First-principles data

Sb2TiAlO6 [I4/m] (at 12 GPa) was studied in PBEsol, where its electronic DOS in a window of about ±0.2 eV centered on the Fermi energy equals 0.289 states/eV per atom.
monoclinic Se [C2/m] was studied in PBE (remark: doubtful: the k-mesh, or the interpolation on it, may be too coarse), where its electronic DOS in a window of about ±0.2 eV centered on the Fermi energy equals 0.173 states/eV per atom and its average band velocity magnitude at E_F equals 5.889 10⁵ m/s.
Within PBE, tetragonal TiNiSi₂ [P4/mmm] is found to have an electronic DOS in a window of about ±0.2 eV centered on the Fermi energy of 0.479 states/eV per atom and an average band velocity magnitude at E_F of 4.217 10⁵ m/s.
orthorhombic ZrTiSi₂ [Pmn2₁] was studied in PBEsol (remark: doubtful: the average over energy may be far from the value at the Fermi level itself, and can even change the other way), where its electronic DOS in a window of about ±0.2 eV centered on the Fermi energy equals 0.291 states/eV per atom.
Within LDA, hexagonal MoSiC₂ [P6₃mc] is found to have an electronic DOS in a window of about ±0.2 eV centered on the Fermi energy of 0.348 states/eV per atom.
Within PBE, tetragonal CoRuGeSi [P4mm] is found to have an electronic DOS in a window of about ±0.2 eV centered on the Fermi energy of 0.724 states/eV per atom and an average band velocity magnitude at E_F of 2.343 10⁵ m/s.
orthorhombic ZnSnPSb [Pmm2] was studied in r2SCAN (remark: doubtful), where its electronic DOS in a window of about ±0.2 eV centered on the Fermi energy equals 0.047 states/eV per atom.
A15 Ta₃Sn (+2.4% biaxial (001) strain at constant perpendicular cell length) was studied in PBE, where its electronic DOS in a window of about ±0.2 eV centered on the Fermi energy equals 1.126 states/eV per atom, its energy difference ΔE with respect to the unstrained lattice equals 26.90 meV per atom and its average in-plane normal stress (+ tensile, − compressive) equals 9.006 GPa.
Within PBEsol, trigonal Co₃NiSiGe [P3m1] is found to have an electronic DOS in a window of about ±0.2 eV centered on the Fermi energy of 0.794 states/eV per atom, a spin polarisation in the vicinity of the Fermi level of -9.19 % and a largest single-site spin moment (m_max) of 0.408 μ_B.
orthorhombic HCoSe₂ [Cmcm] was studied in TPSS, where its electronic DOS in a window of about ±0.2 eV centered on the Fermi energy equals 0.318 states/eV per atom.
cubic LiMg₂Ag [Fm3̄m] (uniaxial strain ∥ [111]: +1.5%, transverse dimensions constant) was studied in PBE, where its electronic DOS in a window of about ±0.2 eV centered on the Fermi energy equals 0.347 states/eV per atom, its average band velocity magnitude at E_F equals 10.26 10⁵ m/s, its energy difference ΔE with respect to the unstrained lattice equals 1.096 meV per atom and its uniaxial stress (+ tensile, − compressive) equals 1.390 GPa.
trigonal PdCo₂Si₆ [P3̄m1] (-4.5% isotropic strain within the (101̄0) plane) was studied in PBEsol, where its electronic DOS in a window of about ±0.2 eV centered on the Fermi energy equals 0.243 states/eV per atom.